Within PBEsol, Cu2Ag2RhCo3 in P1, #1 is found to have a mean distance from Rh to its 12 nearest neighbours of 2.636 Å.
Within optB86b-vdW, HfTiN in Pmn21 is found to have a density of states within about 0.4 eV of the Fermi level of 0.508 states/eV per atom.